DFT results

formula	symmetry	functional	electronic DOS in a window of about ±0.4 eV centered on the Fermi energy [states/eV per atom]
S3Sb4	R-3m	LAK	0.092